formula & symmetry & method & result \\
\hline
C$_{6}$H$_{2}$B$_{2}$Cl$_{2}$Se$_{4}$ & P-1 & HSE06+D3(BJ) & calculated band gap 3.91 eV \\
Ca3HgO & Pm-3m & optB86b-vdW & volume 22.1 Å³/atom \\